HfSi₃C₄ (space group Amm2), Imm2-ordered, unlike-pair fraction 42%; PBEsol; onset of strong absorption (10 per μm): 2.550 eV; reflectance at 589 nm: 32.92 %; refractive index at 589 nm: 3.681; extinction coefficient at 589 nm: 0.198; refractive index at 193 nm: 2.440; extinction coefficient at 193 nm: 2.318
Ag₃CuF₈ (space group R3̄m); PET-MAD-S 1.6 (machine-learned potential) (remark: without LO-TO splitting); top optical phonon: 494 cm-1
CaPbSeS (space group P4mm); r2SCAN; bulk modulus: 55 GPa
Xe (space group Fmmm); HSE06+BSE; binding energy of the lowest direct exciton: 1.738 eV; energy of the lowest bright exciton: 5.609 eV; onset of strong absorption (10 per μm): 5.405 eV; reflectance at 589 nm: 4.829 %; refractive index at 589 nm: 1.563; vs measured: Xe (solid, Fm-3m): exciton binding energy 1 eV (Γ(3/2) exciton series, VUV absorption exciton series), refractive index 1.49 (40 K)
MoPtGe (space group Pnma); HSE03+SOC; density of states within about 0.4 eV of the Fermi level: 0.525 states/eV per atom
Mo₂RhCo (space group P4/mmm); PBEsol; volume: 13.4 Å³/atom
C₄H₁₂F₄O₂Se₂Sn₂ (space group P1̄), pressurized to 1 GPa; rVV10; lowest optical phonon at the zone centre (negative if imaginary): 57.34 cm⁻¹
In₃Al₂N₄As (space group Imm2), biaxial ε∥ = +0.8%, (001) plane; GAM; volume: 16.3 Å³/atom